Computed values

the reaction Co(CH3CH(CH2)CH3)(tmeda)Cl* + H* → Co(tmeda)Cl* + CH3CH(CH3)CH3* on Al/Co-terminated CoAl(110), tmeda: tetramethylethylenediamine / rev-vdW-DF2 (remark: this method missed its lab check; a bond is so stretched that an adsorbate may be little more than its pieces; the barrier may be far too high, as the path may not begin at the reactant's lowest pose; the path may not begin at the reactant's pose; further bonds break past the saddle) / activation energy relative to the separately adsorbed reactants 1.06 eV
amorphous SiOCN with 11 at.% H (Si40O40N18C10H14 model), one CO2 molecule, at one cell's bottleneck, in a ring of 8 Si, 2 C, 1 N and 5 O atoms, centred 1.86 Å from the nearest atom of the undisturbed glass, closest contact C to H 2.35 Å / rev-vdW-DF2 on r²SCAN+rVV10 geometries (remark: not checked against measurements; the glass is a bond-switching model; for the intact gas, which may also react with the glass) / permeation activation energy EP (maximum along the most favorable pathway through the glass, measured from the free gas) 1.26 eV / diffusion barrier (highest point on the lowest-barrier path through the glass, relative to the lowest-energy site) 1.82 eV
nitrogen incorporated in place of oxygen in an amorphous Ga-Zn-O network (Ga-to-Zn ratio of 2 to 1), O site, first shell in the undefected cell: 2 Ga at 1.85, 2.03 Å + 2 Zn at 2.12, 2.15 Å / HISS (remark: a learned potential made the glass; not checked against measurements, and a related check on crystals missed; one site in one model) / V_O filling energy per ½N2 (charge 0 vacant, -1 occupied, εF at the CBM, negative if energy is released) -1.11 eV / V_O filling energy per ½N2 (charge +2 vacant, -1 occupied, εF at the CBM, negative if energy is released) -2.42 eV
a-InGaO (In:Ga = 1:2), O atom (bonded to 1 In and 2 Ga at 1.87 to 2.16 Å), quenched structure 1, no defects / DFT (r2SCAN) (remark: such values missed their lab check; a learned potential made the glass) / ¹⁷O QCC (C_Q) 2.90 MHz / quadrupole asymmetry parameter η 0.50
adsorbed SiI on Mo(321) / optB88-vdW//rev-vdW-DF2 (remark: the same calculation in rev-vdW-DF2 missed its lab check) / formation energy taking SiH4(g), HI(g) and H2(g) as reference states -2.14 eV
Ti (space group P63/mmc), O trapped at a vacancy, O next to 5 Ti, including the vacancy's formation, O taken from O2 gas / DFT (r2SCAN) (remark: not checked against measurements; a site further from the vacancy may bind it more) / solution energy without ZPE correction -3.70 eV / zero-point-corrected energy of solution ΔE_sol -3.67 eV
unsaturated bond on a Si atom bonded to three O atoms, close to the interface of SiO2 on Si(001), 3.1 Å into the amorphous SiO2 from interface 1, total charge 0, reaction: Si• + H2 → Si-H + H / hybrid DFT (HSE06) (remark: one path at one site in one model; this method missed its lab check) / forward activation energy 0.46 eV
amorphous SiCN:H with a hydrogen content of 39 at.% (simulation cell Si36N22C28H54), reaction Si-CH3 + H2 → Si-H + CH4 of one molecule with one Si-CH3 bond, lowest obtained in a survey of bonds of the same type / r²SCAN+rVV10 (remark: barely checked against measurements; the glass is a bond-switching model; probably about 0.2 eV too low, to judge by coupled cluster on molecules) / ΔE‡ (relative to the separated gas molecule and glass) 2.56 eV
the reaction CN* → C* + N* on Ru(0001) precovered with 5.9 N per nm², 1.02 nm² cell / rev-vdW-DF2 (remark: not checked against measurements) / ΔE_rxn (species adsorbed separately) 0.51 eV
a-Al2O3 with a surface OH coverage of 7.2 per nm², butylphosphonic acid adsorbed, 1.11 nm² surface unit cell / transition-state theory on rev-vdW-DF2//r²SCAN+rVV10 (remark: not checked against measurements; one patch of a glass that a learned potential made; the slab has a lower form) / activation energy for molecular desorption from the Arrhenius equation at 250 °C 2.38 eV / log10 of the molecular desorption rate constant in s⁻¹ at 150 °C -6.1 / log10 of the molecular desorption rate constant in s⁻¹ at 250 °C -0.7 / log10 of the molecular desorption rate constant in s⁻¹ at 350 °C 3.0 / log10 of the molecular desorption rate constant in s⁻¹ at 450 °C 5.6
titanium disilicide (TiSi2) (space group Cmcm, #63), Al atom occupying a Ti lattice site / LAK + defect scattering theory (remark: not checked against measurements) / direction-averaged residual resistivity per atomic percent in the dilute limit 44.7 μΩ cm per at.%
Si-Si cleavage reaction between F⁻(aq) and the SiH2F-SiH3 cluster model of silicon, 1 M etchant, 3 more waters treated explicitly, associative channel / ωB97M-V/SMD//B3LYP-D4 (remark: this method missed its lab check; no saddle was found, so a constrained structure stands in for it) / G_rel of the 1st TS (forming Si–F bond, 25 °C, zero at separated reactants) 30.5 kJ/mol / Gibbs energy of the third activated complex (Si-O bond forming) minus the summed Gibbs energies of the individual reactants at 25 °C 60.4 kJ/mol
(101) surface of α-cristobalite SiO2 with 4.9 Q³ silanols/nm², band of the rock of CH3 bonded to Si (the 2nd highest in wavenumber of 4 such; one mode per cell) at the reacting site after the step O-H* + SiMe3Cl → O-SiMe2Cl* + CH4, 1.6 nm² supercell / rev-vdW-DF2 (remark: such values missed their lab check in r2SCAN+rVV10; the product may have lower forms) / harmonic frequency 815 1/cm
TS1 structure for attack of H3PO4 on Si(OH)3-OSiF3 (a molecular model of SiO2) leading to Si–O cleavage in water, 3 further explicit waters, etchant at 1 mol/L, associative path; at this point: Si-O forms / ωB97M-V/SMD//B3LYP-D4 / Wiberg bond index of the Si–O bond to the leaving group 0.58 / IAO charge on the central Si atom 1.91 e / IAO atomic charge on the departing O atom -1.03 e / Wiberg index for the partially formed Si-O bond 0.21
nitrogen incorporated in place of oxygen in an amorphous Ga-Zn-O network (Ga-to-Zn ratio of 1 to 2), O site originally coordinated by Ga (1.82 Å) and two Zn (1.92 and 1.99 Å) / hybrid DFT (HSE06) (remark: a learned potential made the glass; not checked against measurements, and a related check on crystals missed; one site in one model) / (1-/1+) defect level above the top of the valence band 1.41 eV
vacuum-separated HfO2 (111) slab containing 5 cation planes and constructed from the nonpolar orthorhombic structure (space group Pbcn), H2O adsorbed on both surfaces at 4 per 48 Å² each, indexed to lattice parameters 4.9, 5.7 and 5.2 Å / r²SCAN+rVV10 (remark: this method missed its lab check) / surface energy σ (mean of both faces, relative to the crystal and free H2O at 0 K) -0.30 J/m2 / mean H2O uptake energy per molecule, relative to the adsorbate-free film (negative if downhill) -1.510 eV
(Mg, Ti)-codoped w-AlN with Mg on 8.33% and Ti on 8.33% of cation sites, (0001) epitaxial film, -3% biaxial strain, alloy modeled by one Al40Mg4Ti4N48 SQS / DFT (PBEsol) (remark: not checked against measurements) / lattice constant a 3.061 Å / c 5.093 Å
gas-phase dissociative electron attachment e⁻ + Mo(CO)(CNMe) → Mo(CNMe)⁻ + CO, CNMe: methyl isocyanide / B2GP-PLYP-D3(BJ)//ωB97X-D3(BJ) (remark: not checked against measurements; a ground state's spin is unsure) / thermodynamic threshold energy at 0 K 1.22 eV
reaction Mo(N(CH3)2)4(g) + 2 SiH3N(CH3)2(g) → MoSi2(s) + 6 CH3NCH2(g) + 6 H2(g) / rev-vdW-DF2 (remark: this method missed its lab check, putting depositions too far uphill) / electronic reaction energy ΔEr 4.38 eV / Gibbs reaction energy at 200 °C, all gases at 1 bar each -2.48 eV / Gibbs reaction energy at 300 °C, all gases at 1 bar each -3.68 eV / Gibbs reaction energy at 400 °C, all gases at 1 bar each -4.88 eV
isolated neutral Ne–Ba diatomic system, lowest-energy state found, with respect to the isolated atoms / scalar-relativistic Hartree-Fock (remark: not checked against measurements) / interaction energy at a separation of 1.2 Å 43.13 eV / interaction energy at a separation of 1.3 Å 30.38 eV / interaction energy at a separation of 1.4 Å 21.73 eV / interaction energy at a separation of 1.5 Å 15.58 eV / interaction energy at a separation of 1.6 Å 11.13 eV / interaction energy at a separation of 1.8 Å 5.581 eV
Cl substituting for one Al atom at a depth of 4.7 Å in Al-terminated θ-CuAl2(001) / BEEF-vdW on rescaled rev-vdW-DF2 geometries (remark: the same calculation in rev-vdW-DF2 missed its lab check on pure metals) / substitutional formation energy E_f (μ_Cl from gaseous HCl minus 1/2 H2, μ_Al from bulk solid Al) 1.86 eV
diamond-cubic germanium (space group Fd-3m, #227), divacancy (V2), at the measured lattice, charge -1, spin 1/2, about Cs symmetry, nucleus: Ge with 4 Ge at 2.45 to 2.54 Å, 3.97 Å from the atom with the most spin, mean of 2 alike / hybrid DFT (HSE06) (remark: this charge is never the stable one; may be spin-contaminated; the isotropic part lacks core polarization) / germanium-73 hyperfine tensor eigenvalue closest to zero -7.77 MHz / ⁷³Ge hyperfine principal value A2 (ordered by magnitude) -7.88 MHz / principal ⁷³Ge HFCC of greatest magnitude -11.4 MHz
clean InN(10-10), reaction Sc (adatom) + In (top layer) → Sc (top layer) + In (adatom) (an adatom's exchange into the top layer), 1.61 nm² cell / r²SCAN+rVV10 (remark: not checked against measurements) / energy change of the reaction -1.67 eV
hydroxylated monoclinic ZrO2(-111), with 4.5 bridging OH per nm², reaction Ru(tmm)(CO)3 → Ru(tmm)(CO)2* + CO (Ru(tmm)(CO)3 = tricarbonyl(trimethylenemethane)ruthenium) at a full inhibitor layer of acetylacetone (enol) (bound by Hacac + OH* → C5H7O2* + H2O; 3.0 per nm²), 1.33 nm² cell, gas at 10 Pa / transition-state theory on HSE06-D3(BJ)//r²SCAN+rVV10 (remark: not checked against measurements; from a constrained structure, not a true saddle; the final products' energy is unknown; with estimated vibrations) / log10 of the site-normalized net reaction rate in s⁻¹ at 150 °C, with competing channels neglected -45.7 / log10 of the site-normalized net reaction rate in s⁻¹ at 250 °C, with competing channels neglected -37.1 / log10 of the site-normalized net reaction rate in s⁻¹ at 350 °C, with competing channels neglected -31.2
Pca21-phase ZrO2 doped with 3.12% Gd and 3.12% Ga (cation-site basis) and containing 1.56% compensating O vacancies (O-site basis), fully relaxed at zero stress, one Zr30GdGaO63 special quasirandom structure, uniform switching path that exchanges the polar and spacer layers / DFT (PBEsol) (remark: the same calculation in r2SCAN+rVV10 missed its lab check; real films switch at far lower fields) / ideal coercive field from the steepest point of the switching energy profile, forward 6.6 MV/cm / intrinsic Ec from the steepest slope of the path (backward) 5.6 MV/cm
single Au atom on freestanding pristine monolayer 1T-SnS2, where the atom settles on the sheet / r²SCAN+rVV10 / Bader charge of Au 0.09 e / minimum Au–S distance 2.29 Å / minimum Au–Sn distance 2.67 Å
IrAl (space group Pm-3m, #221), unsupported 3.03-nm-thick nanosheet with (111) faces, made, 35-atomic-layer slab, Al termination on both surfaces, 300 K, current ∥ [10-1] / PBEsol + non-self-consistent spin-orbit coupling on rescaled r²SCAN geometries (remark: not checked against measurements) / width-normalized ballistic conductance 11.6 G₀/nm / G_ballistic/A 0.297 ×10¹⁵ S/m² / ballistic conductance per area normalized to the bulk value 0.968 / bulk-normalized conductivity (CRTA, same τ as bulk) 0.782
gas-phase dissociation GaF3(py) → GaF2(py) + F, py: pyridine / ωB97M-V//ωB97X-D3(BJ) (remark: not checked against measurements) / bond cleavage energy at 0 K 5.63 eV
SiCl3I(a) → SiCl3(a) + I(a) on the Si-terminated (10-12) face of TaSi2 / harmonic transition-state theory on RPBE//rev-vdW-DF2 (remark: the reactant is unbound in this method, so this means little) / log10 of the forward rate constant in s⁻¹ at 200 °C 8.2 / log10 of the forward rate constant in s⁻¹ at 300 °C 9.0 / log10 of the forward rate constant in s⁻¹ at 400 °C 9.6
amorphous InGaZnO_x (In/Ga/Zn molar ratio 2/1/2), O atom (bonded to 1 In, 1 Ga and 1 Zn; 3.30 Å from the defect) at an O vacancy holding two H (charge +2; as one H on metal and a hydroxyl; the missing O was bonded to 1 In, 1 Ga and 2 Zn; nearest metals Zn at 1.8 Å, Zn at 2.0 Å, Ga at 2.2 Å, In at 2.9 Å and Zn at 3.3 Å) / HSE06 on r²SCAN geometries (remark: such values missed their lab check; a learned potential made the glass) / ¹⁷O QCC (C_Q) 4.32 MHz
hydrogenated amorphous silicon carbonitride (SiCN:H) with 21% H (modelled as Si46N32C26H28), one N2 molecule, at one cell's bottleneck, in a ring of 8 Si, 4 C and 4 N atoms, centred 1.53 Å from the nearest atom of the undisturbed glass, closest contact N to H 1.92 Å / PBE0-D3(BJ) on r²SCAN+rVV10 geometries (remark: not checked against measurements; the glass is a bond-switching model; for the intact gas, which may also react with the glass) / permeation activation energy EP (maximum along the most favorable pathway through the glass, measured from the free gas) 1.54 eV / diffusion barrier (highest point on the lowest-barrier path through the glass, relative to the lowest-energy site) 1.83 eV
isolated neutral Cr–Fe diatomic system, for the lowest state found, signed by the polarity of the iron end / scalar-relativistic r²SCAN / electric dipole moment at an internuclear distance of 0.2 Å 0.98 D / electric dipole moment at an internuclear distance of 0.25 Å 0.31 D / electric dipole moment at an internuclear distance of 0.3 Å 0.29 D / electric dipole moment at an internuclear distance of 0.35 Å 0.60 D / electric dipole moment at an internuclear distance of 0.4 Å 0.09 D / electric dipole moment at an internuclear distance of 0.45 Å -3.46 D